DFT results

h-BN in P6₃/mmc, nitrogen–boron defect pair (N_B–B_N), at the measured lattice, charge -1, spin 1/2, about C1 symmetry, nucleus: B with 2 N at 1.38 to 1.47 Å and 1 B at 1.60 Å, 1.6 Å from the atom with the most spin | r²SCAN on HSE06 geometries (remark: this charge is never the stable one) | ¹¹B quadrupolar coupling constant CQ: 2.68 MHz | integrated spin magnetization in the atom's Voronoi volume: 0.249 electrons